DFT results

We ran r2SCAN meta-GGA on TiWRe (Cmcm) and found that its formation energy is -0.36 eV per atom.

We ran r2SCAN meta-GGA on V3N2 (R-3c) and found that its phonon-limited resistivity at 300 K along the best direction in r2SCAN, with any correction for spin-orbit coupling is 52.96 μΩ cm.

When a Ba2HfS4(001) slab (I4/mmm) is calculated with r2SCAN meta-GGA, the surface energy is 0.39 J/m².

When Y3SiN2 (P63/mmc) is calculated with r2SCAN meta-GGA, the bulk modulus is 127 GPa.

When calcite-type aluminum orthoborate (R-3c) is calculated with HSE06 hybrid DFT, the calculated band gap is 7.96 eV.

When MnPtZn2 (Fm-3m) is calculated with r2SCAN meta-GGA, the density is 11.24 g/cm³, the energy above competing phases is 37 meV/atom, the cohesive energy is 3.42 eV/atom and the states at Fermi level is 0.30 per eV per atom.

When Ruddlesden-Popper Ba2SnO4 (I4/mmm) is calculated with r2SCAN meta-GGA, the density is 6.60 g/cm³, the energy above competing phases is -30 meV/atom and the cohesive energy is 5.28 eV/atom. Measurements on Ba2SnO4 (I4/mmm) find a density of 6.4 g/cm³ (nanostructure, experimental, nanocrystalline powder, hydrostatic in toluene).

We ran perturbation theory (r2SCAN) on Li5BiS4 (P2/m) (temperature: 900, bands: hse06, carriers: electrons, doping: 19) and found that its electronic permittivity, as AMSET was given it is 5.7.

When AlSiCN (Pmn21) (temperature: 900, bands: hse06, carriers: holes, doping: 19) is calculated with strained cells' levels (r2SCAN, without spin-orbit coupling), the holes' deformation potential is 5.2 eV.

When PmAl3 (P63/mmc) is calculated with r2SCAN meta-GGA, the shear modulus is 47 GPa and the Young's modulus is 115 GPa.

We ran vdW-DF-cx on trigonal barium disilicide and found that its magnetic moment is 0.00 μB per atom.

We ran r2SCAN meta-GGA on kesterite Ag2ZnGeS4 (I-4) and found that its lattice thermal conductivity along c at 300 K by the Boltzmann equation in r2SCAN is 0.66 W/(m K).

When Ti2MoGe2 (P4/mbm) is calculated with r2SCAN meta-GGA, the least Grüneisen parameter of a zone-centre line above 50 cm⁻¹ is 1.14, the highest zone-centre line's Grüneisen parameter is 1.89, the highest zone-centre line's slope with pressure is 3.81 cm⁻¹ per GPa, the highest vibration at Γ, without the longitudinal shift is 335 cm⁻¹, the highest Raman-active line's slope with pressure is 3.81 cm⁻¹ per GPa and the bulk modulus under hydrostatic pressure is 166 GPa.

When α-CdSO4 (Pmn21) is calculated with BSE on r2SCAN, the linear dichroism of the S K edge is 0.64 Mb and the depth of the S K edge's first peak under the conduction band by the Bethe-Salpeter equation is -0.5 eV.

When Gd3InO6 (R-3) is calculated with r2SCAN+rVV10, with HSE06's ε∞, the static dielectric constant is 12.1.

We ran r2SCAN+rVV10, quasi-harmonic to first order on gray antimony (Sb) and found that its mean linear thermal expansion from 300 to 1000 K by r2SCAN is 11.8 10⁻⁶/K, its thermal pressure coefficient at 300 K by r2SCAN is 1.23 MPa/K, its mean Grüneisen parameter at 300 K by r2SCAN is 0.93 and its mean linear thermal expansion at 300 K by r2SCAN with dispersion forces is 11.87 10⁻⁶/K. Experiment gives Sb (R-3m) a Grüneisen parameter of 0.92 (trigonal, 298 K) and a linear thermal expansion coefficient of 10.8 10⁻⁶/K (273 to 373 K, mean linear).

We ran r2SCAN+rVV10 on Ag2HgSnS4 (Pmn21) and found that its static dielectric constant is 13.9.

We ran HSE06 hybrid DFT on CdSb2O6 (P-31m) and found that its volume is 12.9 Å³ per atom.

When geikielite (magnesium metatitanate) (R-3) is calculated with PBE0, the electronic permittivity is 4.09, the lowest optical vibration at Γ is 225 cm⁻¹ and the highest vibration at Γ, with the longitudinal shift is 832 cm⁻¹.

When Pr2Tb3Ga4 (P21/c) is calculated with r2SCAN+rVV10, from the optical spectrum, the plasma energy of the free electrons is 1.54 eV.

When Dy2O2(CN2) (P-3m1) is calculated with r2SCAN meta-GGA, the volume is 13.9 Å³ per atom.

When G-phase Sc6Ni16Ge7 is calculated with r2SCAN, Reuss's bound at 300 K, the Reuss bulk modulus at 300 K by r2SCAN is 149.3 GPa.

When Nb3S2 (I4/mmm) is calculated with rev-vdW-DF2, the density is 6.65 g/cm³, the energy above competing phases is 72 meV/atom and the states at Fermi level is 0.43 per eV per atom.

When K2CuF4 (potassium tetrafluorocuprate(II)) (Cmce) is calculated with r2SCAN+U, the shear modulus is 20 GPa and the Young's modulus is 53 GPa. Measurements on K2CuF4 (tetragonal) find a shear modulus of 20.28 GPa (298 K, Hill average of single-crystal constants, Brillouin scattering).

We ran r2SCAN+rVV10 on a Sr2ZnGe2O7 melilite(101) slab and found that its ionization energy is 5.79 eV.

We ran DD-r2SCANH with spin-orbit coupling on TlV3O9 (C2/c) and found that its calculated band gap is 4.79 eV.

When Ca4LaTe5 (I4/mmm) is calculated with r2SCAN meta-GGA, the least plasma energy over polarisations is 0.68 eV, the ratio of the second-greatest to the greatest of the three principal plasma energies is 1, the share of sunlight that a flat surface absorbs is 77 %, the transmittance of daylight through a film 10 nm thick is 87 %, the plasmonic quality −ε1/ε2 at 633 nm is 0.00 and the reflectance at 633 nm is 16 %.

When La3FeO6 (Cmc21) is calculated with r2SCANh, the formation energy is -3.29 eV per atom.

When BaRhBi2 (Cmcm) is calculated with DFT (PBEsol), the shear modulus is 22 GPa and the Young's modulus is 59 GPa.

When FeCo4Al (P3m1) is calculated with phonons alone in PBEsol, with the spins held in order, at 300 K, the phonon-limited resistivity at 300 K is 7.13 μΩ cm and the phonon-limited mean free path of electrons at 300 K is 20.7 nm.

When Ba3As2P (P-62m) is calculated with derived from AMSET without the carriers' screening of phonons (r2SCAN's bands fitted to HSE06's, with spin-orbit coupling), and from the phonons' Boltzmann equation (r2SCAN+rVV10), the peak figure of merit with electrons at 600 K for the lattice scaled from 300 K is 0.227.

We ran G₀W₀@r2SCAN on Rh2TiGe (I4/mmm) and found that its lifetime of electrons at 2 eV by G0W0 is 4.6 fs, its inelastic mean free path of electrons at 2 eV by G0W0 is 1.5 nm, its inelastic mean free path of electrons at 5 eV by G0W0 is 1.1 nm, its lifetime of holes at 2 eV by G0W0 is 12.1 fs and its inelastic mean free path of holes at 2 eV by G0W0 is 3.9 nm.